DFT results

Calculations on C22H28N2O4 (P-1) with r2SCAN+rVV10 yield a mean Bader charge (C) of 0.23 e, a mean Bader charge (H) of 0.08 e, a mean Bader charge (O) of -1.18 e and a mean Bader charge (N) of -1.29 e.

With DFT-HSE06, we obtain for BiYS3 (P21/m) a calculated least direct gap of 2.57 eV, a calculated band gap with spin-orbit coupling of 1.83 eV and a calculated least direct gap with spin-orbit coupling of 2.18 eV.